Calculated properties

Within DD-r2SCAN, Mg on Zr's site next to N on O's site in monoclinic ZrO2 [P21/c] (in its lowest form at each charge) (remark: the supercell may bias an open shell's anisotropy; not checked against measurements) is found to have an algebraically smallest eigenvalue of Pij, the elastic dipole tensor, in the 0 charge state (positive if the crystal expands) of -4.6 eV, an intermediate eigenvalue of the elastic dipole tensor in charge state 0 (positive for lattice expansion) of 0.7 eV and a largest principal value of the elastic dipole tensor in charge state 0 (positive for lattice expansion) of 5.8 eV. Within r²SCAN, C on Si's site next to Cl on C's site in 4H-SiC [P63mc] (in its lowest form at each charge) (remark: not checked against measurements) is found to have a lowest principal value of the force dipole tensor at defect charge q = +1, Fermi level at the top of the valence band (positive when it dilates the crystal) of -6.0 eV, an intermediate principal component of the defect elastic dipole in charge state +1, Fermi energy at the valence-band maximum, positive for a defect that expands the host of -0.6 eV and a highest elastic dipole principal value for the defect with charge +1, Fermi level at the top of the valence band (expansion positive) of 14.9 eV.